## tetragonal NbSnTa3 [P4/nmm, #129]
DFT (r2SCAN) results
magnetic moment per atom: 0.00 μ_B/atom